First-principles data

With HSE06, we obtain for an N vacancy near the interface of SiO2 on Si3N4 (model 2) (1.2 Å deep in the a-Si₃N₄ layer measured from interface 2, bonded to 3 Si) (remark: one site in one model; a metastable level; the defect moves or rebonds away from this site; this method missed its lab check) a Fermi level above the amorphous Si₃N₄ VBM at which charge states +1 and 0 have equal formation energy of 2.92 eV, an E_c − E(+1/0), amorphous Si₃N₄ of 1.52 eV, a Fermi level above the amorphous SiO₂ VBM at which charge states +1 and 0 have equal formation energy of 5.54 eV and an E_c − E(+1/0), amorphous SiO₂ of 1.93 eV.